First-principles data

1. Pt3V, slab cut parallel to the (001) plane, approximately 9 Å in thickness, {0001}-oriented in the parent hexagonal frame, nickel in place of the outermost platinum: r2SCAN (remark: doubtful) DOS within ~0.2 eV of EF 0.889 states/eV per atom, spin polarization near the Fermi level 69.99 %, largest atomic spin magnetic moment 2.006 Bohr magnetons
2. Ni2GeO4 in Fd-3m, No. 227, point defect Bi_Ni, 1 of 8 replaced: r2SCAN unit-cell parameter a 8.405 Å, mean dopant–neighbour distance over the 6 closest atoms 2.295 Å, lattice volume change on a per-atom basis 6.812 %
3. NiRh2Ta in P4/mmm, No. 123, neutral point defect v_Rh, 32-atom simulation cell: PBEsol DOS within ~0.4 eV of EF 0.637 states/eV per atom
4. CuSO3 in C2/m, No. 12, point defect Se_O (2-fold site), 1 of 18 replaced: LDA+U net spin magnetic moment per cell 0.000 Bohr magnetons, largest atomic spin magnetic moment 0.560 Bohr magnetons
5. (010) beta-B2O3 surface, 9.2 Å thin film: GAM E_vac − E_VBM 7.82 eV
6. Sn12GeSiO16 in P3m1, No. 156, neutral point defect Li_i, supercell size: 30 atoms, reference: pure elements: TPSS (remark: doubtful: it includes the strain energy of another functional's geometry) formation energy E_f -0.61 eV
7. RuCaC in P4/nmm, No. 129: PET-MAD-S 1.6 (machine-learned potential) volume 19.0 Å^3/atom
8. Zn3PtLa4 in P4/mmm, No. 123: r2SCAN DOS within ~0.4 eV of EF 0.831 states/eV per atom
9. Heusler GaMnCo2 in Fm-3m, No. 225, point defect Ni_Mn, 1 of 8 replaced: WC DOS within ~0.4 eV of EF 0.702 states/eV per atom, spin polarization near the Fermi level 44.84 %, net spin magnetic moment per cell 31.28 Bohr magnetons, largest atomic spin magnetic moment 2.620 Bohr magnetons
10. (10-10) C14 Zn2Ti surface in P63/mmc, No. 194, 13.0 Å thin film: PBEsol magnetization M 0.40 μ_B/atom
11. (100) NiVLaP2 surface in I-4m2, No. 119, 3.8 Å thin film: PBEsol+DMFT maximum dynamically screened moment of a d shell in the paramagnetic state 1.811 Bohr magnetons, maximum short-time (τ = 0) d-shell moment 2.388 Bohr magnetons
12. TaNb6Mo2 in C2/m, (100) surface, 4.9 Å film: HSEsol work function 3.55 eV
13. TeAsI in C2/m, No. 12, point defect Sb_As, 1 of 12 replaced: rVV10 substitution energy E_sub -0.30 eV
14. (100) MgRb2Cl2Br2 surface in I4/mmm, No. 139, 10.0 Å thin film: HSE06 calculated smallest valence-to-conduction band gap at the same k-point 5.135 eV
15. CuV2F12 in P-1, sheet, 1 layer: r2SCAN+D3(BJ) ⟨dNN⟩ 1.787 Å, out-of-plane distance between the outermost atoms 7.123 Å, unit-cell parameter a 4.868 Å, cell length b 5.170 Å
16. Mn6BGe2 in P31m, neutral Ge vacancy, 27-atom cell: PBEsol (remark: doubtful) DOS within ~0.4 eV of EF 0.853 states/eV per atom, spin polarization near the Fermi level 40.21 %, net spin magnetic moment per cell 17.19 Bohr magnetons, largest atomic spin magnetic moment 2.612 Bohr magnetons
17. AlAu6La2 in P-3m1, No. 164, neutral point defect H_i, supercell size: 27 atoms, reference: pure elements: HSE06 (remark: doubtful: it includes the strain energy of another functional's geometry) formation energy E_f 1.28 eV
18. Sr2HgAsSb in Cmc21: MACE-MPA-0 (machine-learned potential) volume 31.4 Å^3/atom
19. (11-20) BiSnAuPd surface in P3m1, No. 156, 4.3 Å thin film: PBEsol DOS within ~0.2 eV of EF 0.532 states/eV per atom
20. (001) Al5Se8 surface in F-43m, No. 216, 15.6 Å thin film: PBEsol+D3 (remark: doubtful: the result may owe much to the strain of another method's geometry) work function 5.58 eV
21. InAlAsSb in P3m1, (11-20) surface, 10.8 Å film: r2SCAN E_vac − E_VBM 5.03 eV
22. Cu3BiSe4 in Pmn21, (110) surface, 10.4 Å film: PBEsol work function 4.89 eV
23. (100) Tl2CaI4 surface in C2/m, No. 12, 6.5 Å thin film: HSE06 (remark: doubtful: it includes the strain energy of another functional's geometry) surface formation energy 0.05 J/m²
24. GaPd2CaGe in P4/nmm, No. 129: PET-OMAD-S (machine-learned potential) (remark: without LO-TO splitting) ω_max(Γ) 234 cm-1